* Al(CH3)3Cl(a) → Al(CH3)3(a) + Cl(a) on the Rh(100) facet: RPBE//rev-vdW-DF2 (remark: further bonds break past the saddle) activation barrier from the adsorbed reactant 0.44 eV
* MgZn3Se4 (P-43m), Na on Zn's site, an ordered alloy: HSE06 (remark: a lower state may be missing; a charge may not be stable; not checked against measurements) zero phonon line (electron capture at charge 0) 2.44 eV, relaxation energy (electron capture at charge 0) 0.35 eV, mean phonon energy (electron capture at charge 0) 24 meV, lower bound on the Huang Rhys factor (electron capture at charge 0) 15.0, classical barrier to nonradiative capture (electron capture at charge 0) 3.06 eV, emission peak if radiative (electron capture at charge 0) 2.08 eV
* metathesis reaction Ta(CH3)Cl4 + Al(CH3)3 → Ta(CH3)2Cl3 + Al(CH3)2Cl in the gas phase: PBE0-D3(BJ)//ωB97X-D3(BJ) (remark: not checked against measurements) reaction enthalpy at 298 K -32.6 kJ/mol
* short-circuited RuAl(110)/Hf0.5Zr0.5O2(001)/RuAl(110) capacitor with a ferroelectric Pca2_1 film, 8 cation planes thick, ordered alloy, CsCl-type RuAl strained to fit the film, abrupt single-domain model, polarization counted from cubic fluorite, with 1/2 O added and 1/2 H added for each outermost cation at its top interface, polarized away from the top interface: r2SCAN+rVV10 (remark: the same calculation in HSE06 missed its lab check) electron barrier (interface that the polarization points away from) 1.62 eV, electron barrier (interface that the polarization points toward) 1.71 eV, hole barrier (interface that the polarization points away from) 3.00 eV, hole barrier (interface that the polarization points toward) 2.90 eV
* m-HfO2, Ba-S pair (BaHf–SO), charge -1, spin 1/2, on the O site with 3 Hf at a mean 2.08 Å, about C1 symmetry, nucleus: O with 3 Hf at 2.10 to 2.15 Å, 2.54 Å from the atom with the most spin: HSE06 (remark: this charge is never the stable one) net p spin on the atom (in its PAW sphere) 0.036 electrons
* clean InAs(001)-β2(2×4), neutral P atom on As's site, 2.96 nm² cell: r2SCAN+rVV10 (remark: this method missed its lab check) segregation energy from the seventh atomic layer to the top atomic layer (negative if favourable) 0.19 eV, segregation energy from the seventh atomic layer to the third atomic layer (a fourfold site) (negative if favourable) -0.07 eV, segregation energy from the seventh atomic layer to the third atomic layer (a threefold site next to one anion) (negative if favourable) 0.20 eV, segregation energy from the seventh atomic layer to the fifth atomic layer (negative if favourable) -0.04 eV
* hydroxylated bixbyite In2O3(111), with 3.4 bridging OH per nm², reaction OH* + HCOOH → O2CH* + H2O (surface group's replacement), 1.78 nm² cell: ωB97M-V//r2SCAN+rVV10 (remark: not checked against measurements; a more strongly bound state lies off this path) adsorption energy before reaction (negative if bound) -0.87 eV
* hexagonal Ti2AlC (P6_3/mmc), Zn incorporated on the C sublattice (ZnC): RPBE on r2SCAN geometries (remark: not checked against measurements) solution energy (against bulk Zn and diamond) 5.49 eV
* Si2N2O (amorphous, surface groups per nm²: 1.7 NH2, 3.4 OH, 3.4 NH), etch step (*NH)(*O)SiF2 + HF(g) + NH3(g) → (*NH)SiF3 + *OH + NH3(g) (HF breaking the Si-O back bond, with NH3 as the proton's relay; once the site has reacted with 1 HF), at the Si that loses its 1.62 Å bond, starting from F at 1.58 and 1.60 Å, O at 1.62 Å and N at 1.68 Å, 1.18 nm² surface cell: HSE06-D3(BJ)//r2SCAN+rVV10 (remark: one patch of a glass that a learned potential made; one site of one small amorphous model; the surface is metastable, as it has a lower form) calculated gap of the thin slab with its surface states (before the step) 5.13 eV, highest occupied level of the slab (before the step, relative to vacuum) -6.18 eV, lowest unoccupied level of the slab (before the step, relative to vacuum) -1.05 eV
* gaseous Mo(OOH)Cp(CO)2: ωB97X-D3(BJ) dipole moment 2.85 D
* amorphous In-Ga-Zn oxide (In:Ga:Zn = 3:2:1), In atom (bonded to 6 O at 2.06 to 2.51 Å), defect-free, quenched sample 6: LAK on r2SCAN geometries (remark: such values missed their lab check, which had only other elements; a learned potential made the glass) quadrupole coupling C_Q of ¹¹⁵In -165 MHz
* product complex of the gas-phase reaction CoCp2 + C6H5OH → Co(OC6H5)Cp + CpH, doublet; second reactant: a molecular model of a phenolic hydroxyl; surface modeled: an oxidised carbon mask, or a resist: PBE0-D3(BJ)//ωB97X-D3(BJ) (remark: not checked against measurements) enthalpy at 298 K relative to the separated reactants 28.7 kJ/mol
* non-crystalline In-Zn oxide of metal composition In:Zn = 5:1, O atom (bonded to 4 In; 2.99 Å from the defect) (the higher in shift of 2 such) at an O vacancy with one H 2.8 Å away (charge -1; as H on metal; the missing O was bonded to 2 In and 1 Zn; the metals nearest to the vacant site are In at 1.8 Å, Zn at 1.9 Å, In at 2.5 Å, Zn at 2.7 Å and In at 3.6 Å): r²SCAN (remark: not checked against measurements; a learned potential made the glass; it may ionize in a larger cell; metals trap two of the electrons, and in HSE06 such forms are almost never as stable as charge +1; without the cell's charged background, about 0.2 eV higher per unit of positive charge; with the core hole its sign may differ) initial-state O 1s binding-energy shift (relative to its element's mean in the defect-free film) -0.28 eV, initial-state O 1s binding-energy shift (relative to the same atom without the defect) -0.11 eV
* MoSi2, [1-10] step on the (110) surface, C11b structure, unreconstructed, one layer high, from the vicinal (3 3 -2) surface with terraces 11.7 Å wide, lowest-energy edge termination in PBEsol at midway chemical potentials, whose least coordinated atom is Si with 5 neighbours, with 1 more Si atom per period than the crystal and its terraces would have, mean over the Mo atoms with 8 neighbours within 3.13 Å: PBEsol outward displacement from the bulk site (normal to the vicinal surface) -0.11 Å, mean change in its bond lengths from the bulk -1.2 %, centre of its occupied d states (relative to the Fermi level) -2.42 eV
* perovskite-type SrTiO3 in which calcium replaces 4 of the strontium atoms in 8 formula units, pseudomorphic (111) film on SrRuO3, one SQS supercell, P1 symmetry: HSE06 on r2SCAN+rVV10 geometries (remark: not checked against measurements) calculated band gap 3.59 eV
* Ta(NMe2)5 adsorbed on bare hexagonal La2O3(0001), coverage 0.83 per nm², intact: r2SCAN+rVV10 deformation energy of the surface 1.48 eV, deformation energy of the adsorbate 2.81 eV, interaction energy of the deformed adsorbate and surface -5.65 eV, nonlocal dispersion term of the adsorption energy -1.13 eV
* rutile TiO2, Pt incorporated on the Ti sublattice (PtTi), charge 0, atom: O with 2 Ti at 1.95 to 1.96 Å and 1 Pt at 1.98 Å, 2.0 Å from the defect: r²SCAN Bader charge of O (ground state) -1.05 e, change in the Bader charge of O (from the perfect crystal) 0.12 e
* amorphous phase of In-Ga-Zn-O with 1:1:4 cation stoichiometry, O atom (neighbours Zn at 1.99 Å (which has 4 O), In at 2.14 Å (6 O), In at 2.21 Å (5 O), In at 2.44 Å (6 O); 2.55 Å from the defect) at an O vacancy holding one H (charge -1; as H on metal; the missing O was bonded to 1 In and 2 Zn; nearest metals Zn at 1.6 Å, Zn at 1.8 Å, In at 1.8 Å, In at 2.8 Å and Zn at 2.8 Å): LAK on r2SCAN geometries (remark: such values missed their lab check; a learned potential made the glass; metals trap two of the electrons, and in HSE06 such forms are almost never as stable as charge +1) quadrupole coupling C_Q of ¹⁷O 1.30 MHz, field-gradient asymmetry η 0.46
* 4H-SiC, S-vacancy pair (SC–VC), 4H polytype, charge state +2, point group Cs: HSE06 at r2SCAN's lattice mean distance from S to 3 Si neighbours (for the defect's S) 2.186 Å
* As vacancy plus S close to the interface between Al2O3 and the cation-terminated (001) face of In0.5Ga0.5As, 2.0 Å from interface 1 into the In0.5Ga0.5As, whose upper (001) face is cation-terminated and abuts Al2O3: HSE06 (remark: one site in one model) net spin moment (charge state +1) 0.00 μB, length of the S atom's shortest bond, to In (charge state +1) 2.380 Å, intrinsic atomic orbital (IAO) charge of the S atom (charge state +1) -0.30 e
* non-defect Si-O bond near the interface of a-SiO2 covered by a-La2O3, 2.7 Å into the amorphous SiO2 from interface 1, total charge 0, reaction: among the atoms of Si-O + HF, a step that breaks La-F, La-O, La-O, La-O, La-F, O-Si and O-H and forms La-O, La-O, La-O, La-O, La-H, O-H and Si-F: r2SCAN+rVV10 (remark: one path at one site in one model; a more direct path may be much lower; may include a change elsewhere in the stack; the top is that of the reactants' approach, before the bond breaks; not checked against measurements) forward barrier 1.05 eV, reverse barrier 0.44 eV
* diamond-cubic Ge (Fd-3m), Te on Ge's site, charge +1, 1 unpaired electron, no free-carrier scattering, 1e20 defects/cm³: HSE06 (partly with r2SCAN force constants) + T-matrix and Boltzmann transport (remark: the same calculation in r2SCAN missed its lab check on dopants that give free carriers; leaves out scattering by the defect's spin or reorientation; from a small supercell, whose images affect the defect strongly) reduction of the lattice thermal conductivity at 300 K 39 %, added thermal resistivity at 300 K 9.8 m K/kW
* zinc blende BN, B self-interstitial (B_i), total magnetic moment 1 μB for q = 0 and 0 μB for q = -1: r²SCAN (remark: this method missed its lab check) transition level above valence band (0/-1) 3.95 eV, transition level below conduction band (0/-1) 1.04 eV
* non-crystalline In-Ga oxide of metal composition In:Ga = 1:5, O atom (bonded to 4 Ga; 2.80 Å from the defect) at interstitial H (charge -1; as a hydroxyl; nearest metals Ga at 2.3 Å, Ga at 2.7 Å, Ga at 2.7 Å, Ga at 2.7 Å and In at 2.8 Å): r²SCAN (remark: such values missed their lab check; a learned potential made the glass; metals trap two of the electrons, and in HSE06 such forms are almost never as stable as charge +1; includes a lasting rearrangement of the glass) quadrupole coupling C_Q of ¹⁷O -2.35 MHz, field-gradient asymmetry η 0.10